{"formula": "Y3Cu", "sg": "P4/mmm, no. 123", "xc": "r²SCAN", "N(E) within ~0.2 eV of EF [states/eV per atom]": 1.405, "average vF [10⁵ m/s]": 2.394, "direction-averaged ωp [eV]": 3.442, "in-plane Drude plasma frequency [eV]": 3.924, "c-axis unscreened plasma energy [eV]": 2.175, "direction-averaged ρλ [10⁻¹⁶ Ω m²]": 13.21}
{"formula": "BaPdGe3", "sg": "I4mm, no. 107", "case": "-3% strain along the [110] axis, no transverse cell relaxation", "xc": "r2SCAN+D3(BJ)-ATM", "N(E) within ~0.2 eV of EF [states/eV per atom]": 0.359, "energy difference ΔE with respect to the unstrained lattice [meV per atom]": 8.269, "uniaxial stress (+ tensile, − compressive) [GPa]": -4.226}
{"formula": "TaMo2", "sg": "Fd-3m, no. 227", "xc": "r²SCAN", "N(E) within ~0.2 eV of EF [states/eV per atom]": 0.932, "direction-averaged ωp [eV]": 4.235, "direction-averaged ρλ [10⁻¹⁶ Ω m²]": 10.09}
{"formula": "HfSnSe2Te2", "sg": "C2/m, no. 12", "xc": "mBEEF", "N(E) within ~0.2 eV of EF [states/eV per atom]": 0.414}